Simulation summary

DFT-PBEsol gives N on the O site (site 2 of 4) in HfZrO4 (hafnium zirconium oxide) (#4) (12.5% N) (remark: doubtful) a largest spin moment on one atom of 0.493 μB.
DFT-PBEsol predicts that Ti on the Sb site in a sheet of Bi4Sb2Te9 (1 in 4) has a lattice constant a of 4.323 Å, a lattice constant b of 11.35 Å, a height between the outermost atoms of 7.515 Å, a mean distance from the doped site to its 6 nearest neighbours of 2.826 Å and a change in area per atom of -0.252 %.
SCAN gives Te on the P site (9-fold site) in LiCo6P4 (lithium cobalt phosphide) (#187) (25% Te) a density of states within about 0.4 eV of the Fermi level of 0.598 states/eV per atom.
HSE06@PBE predicts that the (100) facet of Al3P2As (#119) (7.9 Å film) has an electron affinity of 4.00 eV.
DFT-PBEsol predicts that GaAl6PAs6 (#1) has a lattice constant a of 3.996 Å, a lattice constant b of 6.917 Å and a lattice constant c of 11.97 Å.
hybrid DFT (HSE06) gives the (11-20) facet of GaAl2Sb3 (gallium aluminum antimonide) (#156) (4.4 Å film) an ionization potential of 5.45 eV.
r2SCAN+D3(BJ) predicts that Sc2CN (#123) has a transverse speed of sound in a polycrystal of 5.447 km/s and an elastic Debye temperature of 786.9 K.
BLYP gives a neutral vacancy on the Ga sublattice (next to 1 As and 3 Sb) in In2GaSbAs2 (#156) (48-atom cell) (remark: doubtful) a net spin moment of the cell of 0.273 μB and a largest spin moment on one atom of 0.030 μB.
DFT-PBE gives the (100) facet of ThCr2Si2-type BaPd2As2 (8.9 Å film) a work function of 3.62 eV.
DFT-PBE gives the Ir-Pt-Au compound IrPtAu2 (#187) (remark: doubtful: it includes the strain energy of another functional's geometry) a formation energy of 0.30 eV/atom.
DFT-PBEsol gives the (11-20) facet of TaNbP2 (tantalum niobium phosphide) (#187) (6.6 Å film) a work function of 4.19 eV.
DFT (r2SCAN) predicts that beta-ZrNCl has an electron effective mass of 0.81 m_e.